Simulation summary

DFT (LDA) run on ordered RuGa0.5Al0.5 [P4/mmm] finished: elastic tensor component C13 = 180.9 GPa, elastic tensor component C33 = 353.6 GPa, elastic tensor component C44 = 136.0 GPa, polycrystalline Poisson's ratio ν (Hill average) = 0.294, aggregate compressional wave velocity VP = 6.401 km/s, aggregate shear-wave velocity VS = 3.456 km/s
DFT-PBEsol run on LuCuOS [R-3m] finished: elastic tensor component C13 = 82.70 GPa, elastic tensor component C33 = 215.4 GPa, elastic tensor component C44 = 62.14 GPa, polycrystalline Poisson's ratio ν (Hill average) = 0.304, aggregate compressional wave velocity VP = 5.029 km/s, aggregate shear-wave velocity VS = 2.668 km/s
DFT-PBEsol run on CsNa2I3 [P-3m1] finished: elastic tensor component C13 = 11.44 GPa, elastic tensor component C33 = 24.56 GPa, elastic tensor component C44 = 10.62 GPa, polycrystalline Poisson's ratio ν (Hill average) = 0.290, aggregate compressional wave velocity VP = 2.441 km/s, aggregate shear-wave velocity VS = 1.328 km/s
DFT-PBEsol run on BaRhInSn [R3m] finished: elastic tensor component C13 = 38.81 GPa, elastic tensor component C33 = 62.30 GPa, elastic tensor component C44 = 24.68 GPa, direction-averaged ωp = 3.927 eV, intraband plasma energy for polarisation parallel to the basal plane = 4.264 eV, Drude plasma frequency for light polarized along c = 3.146 eV
DFT-r2SCAN run on ScSi2NbO8 [I-4m2] finished: elastic tensor component C13 = 155.9 GPa, elastic tensor component C33 = 492.1 GPa, elastic tensor component C44 = 113.5 GPa, polycrystalline Poisson's ratio ν (Hill average) = 0.290, aggregate compressional wave velocity VP = 9.467 km/s, aggregate shear-wave velocity VS = 5.149 km/s
rVV10 run on LaMnAs [P4/nmm] finished: elastic tensor component C13 = 49.56 GPa, elastic tensor component C33 = 64.69 GPa, elastic tensor component C44 = 45.65 GPa, maximum site-projected spin moment = 1.713 μ_B, polycrystalline Poisson's ratio ν (Hill average) = 0.252, aggregate compressional wave velocity VP = 4.194 km/s
DFT-PBEsol run on TiNbC [R3m] finished: elastic tensor component C13 = 115.4 GPa, elastic tensor component C33 = 273.0 GPa, elastic tensor component C44 = 10.72 GPa, polycrystalline Poisson's ratio ν (Hill average) = 0.417
DFT-PBEsol run on TaIrRhZn [I-4m2] finished: elastic tensor component C13 = 228.3 GPa, elastic tensor component C33 = 359.3 GPa, elastic tensor component C44 = 128.8 GPa, direction-averaged ωp = 5.326 eV, intraband plasma energy for polarisation parallel to the basal plane = 3.053 eV, Drude plasma frequency for light polarized along c = 8.151 eV
DFT-PBEsol run on Ca2LaTaO6 [R-3] finished: elastic tensor component C13 = 74.49 GPa, elastic tensor component C33 = 193.1 GPa, elastic tensor component C44 = 58.67 GPa, polycrystalline Poisson's ratio ν (Hill average) = 0.295, aggregate compressional wave velocity VP = 6.120 km/s, aggregate shear-wave velocity VS = 3.301 km/s
DFT-PBEsol run on PtAu2Zn [P4mm] finished: elastic tensor component C13 = 167.1 GPa, elastic tensor component C33 = 197.1 GPa, elastic tensor component C44 = 51.91 GPa, direction-averaged ωp = 7.192 eV, intraband plasma energy for polarisation parallel to the basal plane = 6.939 eV, Drude plasma frequency for light polarized along c = 7.672 eV
HISS run on LaHfRh2 [P4/mmm] finished: elastic tensor component C13 = 108.6 GPa, elastic tensor component C33 = 206.9 GPa, elastic tensor component C44 = 22.58 GPa, polycrystalline Poisson's ratio ν (Hill average) = 0.396, aggregate compressional wave velocity VP = 3.968 km/s, aggregate shear-wave velocity VS = 1.648 km/s
DFT-PBEsol run on ordered LiSrP0.5As0.5 [P-6m2] finished: elastic tensor component C13 = 24.10 GPa, elastic tensor component C33 = 68.80 GPa, elastic tensor component C44 = 38.80 GPa, polycrystalline Poisson's ratio ν (Hill average) = 0.177, aggregate compressional wave velocity VP = 5.093 km/s, aggregate shear-wave velocity VS = 3.191 km/s
DFT-PBEsol run on CaAuMnSi2 [I-4m2] finished: elastic tensor component C13 = 68.45 GPa, elastic tensor component C33 = 181.1 GPa, elastic tensor component C44 = 56.90 GPa, maximum site-projected spin moment = 2.995 μ_B, polycrystalline Poisson's ratio ν (Hill average) = 0.270, aggregate compressional wave velocity VP = 4.965 km/s
DFT-PBEsol run on Y2SbSe [P4/mmm] finished: elastic tensor component C13 = 18.11 GPa, elastic tensor component C33 = 192.7 GPa, elastic tensor component C44 = 26.60 GPa, polycrystalline Poisson's ratio ν (Hill average) = 0.258, aggregate compressional wave velocity VP = 4.658 km/s, aggregate shear-wave velocity VS = 2.660 km/s
optB86b-vdW run on Al3AsSb2 [I-4m2] finished: elastic tensor component C13 = 42.34 GPa, elastic tensor component C33 = 84.32 GPa, elastic tensor component C44 = 39.58 GPa, polycrystalline Poisson's ratio ν (Hill average) = 0.267, empirically estimated Vickers hardness = 4.711 GPa, aggregate compressional wave velocity VP = 4.945 km/s
DFT-PBEsol run on TaRhNi2 [P4/mmm] finished: elastic tensor component C13 = 186.4 GPa, elastic tensor component C33 = 369.6 GPa, elastic tensor component C44 = 155.4 GPa, polycrystalline Poisson's ratio ν (Hill average) = 0.290, aggregate compressional wave velocity VP = 5.715 km/s, aggregate shear-wave velocity VS = 3.108 km/s
DFT-PBEsol run on InAl2P2Bi [I-4m2] finished: elastic tensor component C13 = 47.61 GPa, elastic tensor component C33 = 91.92 GPa, elastic tensor component C44 = 40.25 GPa, polycrystalline Poisson's ratio ν (Hill average) = 0.281, aggregate compressional wave velocity VP = 4.703 km/s, aggregate shear-wave velocity VS = 2.596 km/s
GFN1-xTB (tight binding) run on B4P2AsSb [P-4m2] finished: elastic tensor component C13 = 87.10 GPa, elastic tensor component C33 = 265.4 GPa, elastic tensor component C44 = 130.8 GPa, polycrystalline Poisson's ratio ν (Hill average) = 0.192, empirically estimated Vickers hardness = 17.27 GPa, aggregate compressional wave velocity VP = 7.990 km/s
DFT-PBEsol run on ZnSiN2 [R-3m] finished: elastic tensor component C13 = 102.3 GPa, elastic tensor component C33 = 502.5 GPa, elastic tensor component C44 = 66.52 GPa, polycrystalline Poisson's ratio ν (Hill average) = 0.283, aggregate compressional wave velocity VP = 8.449 km/s, aggregate shear-wave velocity VS = 4.646 km/s
DFT-PBEsol run on ZrTiZnGa [I-4m2] finished: elastic tensor component C13 = 102.6 GPa, elastic tensor component C33 = 163.9 GPa, elastic tensor component C44 = 96.70 GPa, direction-averaged ωp = 3.610 eV, intraband plasma energy for polarisation parallel to the basal plane = 4.035 eV, Drude plasma frequency for light polarized along c = 2.557 eV
DFT-HSE06 run on Fe5Ge [P-3m1] finished: elastic tensor component C13 = 64.12 GPa, elastic tensor component C33 = 318.0 GPa, elastic tensor component C44 = 47.00 GPa, maximum site-projected spin moment = 3.059 μ_B, polycrystalline Poisson's ratio ν (Hill average) = 0.307, aggregate compressional wave velocity VP = 5.515 km/s
DFT-PBEsol run on BaYPt2 [P4/mmm] finished: elastic tensor component C13 = 51.14 GPa, elastic tensor component C33 = 138.7 GPa, elastic tensor component C44 = 21.48 GPa, direction-averaged ωp = 4.797 eV, intraband plasma energy for polarisation parallel to the basal plane = 5.187 eV, Drude plasma frequency for light polarized along c = 3.902 eV
DFT-PBEsol run on LiZn2GaS4 [I-42m] finished: elastic tensor component C13 = 52.24 GPa, elastic tensor component C33 = 86.54 GPa, elastic tensor component C44 = 40.06 GPa, polycrystalline Poisson's ratio ν (Hill average) = 0.304, aggregate compressional wave velocity VP = 5.270 km/s, aggregate shear-wave velocity VS = 2.797 km/s
DFT-PBEsol run on In6AlP7 [R3m] finished: elastic tensor component C13 = 39.37 GPa, elastic tensor component C33 = 130.3 GPa, elastic tensor component C44 = 29.49 GPa, polycrystalline Poisson's ratio ν (Hill average) = 0.291, empirically estimated Vickers hardness = 5.082 GPa, aggregate compressional wave velocity VP = 5.042 km/s